Within SevenNet-l3i5 (machine-learned potential), Fe₄AlGaB₄ (space group C2/m) is found to have a bulk modulus B of 220 GPa.
Within GGA-PBEsol, Cd₃Zn₅S₈ (space group P3m1) is found to have an elastic tensor component C13 of 46.59 GPa, an elastic tensor component C33 of 130.6 GPa, an elastic tensor component C44 of 21.44 GPa, a Poisson's ratio νH in the Hill approximation of 0.336, a polycrystalline longitudinal sound velocity of 4.805 km s⁻¹ and a transverse acoustic velocity vT in polycrystalline form of 2.387 km s⁻¹.